DFT results

At the GGA-PBEsol level, the (100) facet of ordered PbS0.5Se0.5 [No. 31] (film thickness 4.3 Å) shows a γ_surf of 0.25 J/m2.